First-principles data

## 4H-SiC, Co interstitial defect, 4H polytype, charge 0, spin 1/2, about Cs symmetry, nucleus: C with 4 Si at 1.81 to 1.95 Å and 1 Co at 1.98 Å, 1.98 Å from the atom with the most spin
r²SCAN on HSE06 geometries results
remark: this charge is never the stable one; in a test radical the isotropic part was over 25% off the all-electron value
isotropic ¹³C hyperfine coupling constant: -2.97 MHz
¹³C anisotropic hyperfine parameter b (A∥ = a + 2b): 3.12 MHz